Calculated properties

- Ag₂Ga₂S₃Se (space group C2, no. 5), temperature: 400: Boltzmann equation in r2SCAN mean κ_lat at T = 400 K obtained by solving the phonon Boltzmann equation with r2SCAN force constants 0.61 W m-1 K-1, lattice thermal conductivity along the least conductive direction at 400 K (BTE, r2SCAN) 0.55 W m-1 K-1, lattice thermal conductivity anisotropy ratio κ_max/κ_min at 400 K (BTE, r2SCAN) 1.20, ⟨Γ/ω⟩ (phonon BTE, r2SCAN, 400 K) 5.51 %, Wigner coherence term as a fraction of the total lattice thermal conductivity at 400 K (r2SCAN, Boltzmann transport) 23.62 %